## RbC₈ (rubidium graphite) (Fddd, orthorhombic), using the KC₈ cell parameters
RPBE results
remark: doubtful
average DOS within approximately ±0.4 eV of the Fermi level: 0.181 states/eV per atom

## CrMn3O8 (C2/m), -0.8% uniaxial strain along [001]
PBE results
average DOS within approximately ±0.4 eV of the Fermi level: 0.290 states/eV per atom
degree of spin polarisation around EF: -44.57 %
maximum spin magnetic moment on a single atom: 2.528 μ_B
strain energy: 0.203 meV per atom
uniaxial normal stress (compression negative): -0.359 GPa